First-principles data

Compound & Space group & Theory & Remark & Energy relative to the P212121 structure [meV/atom] \\
\hline
orthorhombic germanium difluoride & Pnma & DFT (LDA) & doubtful: it includes the strain energy of another functional's geometry & 21.65 \\
rutile tellurium dioxide & - & SevenNet-0 (machine-learned potential) & - & 206.0 \\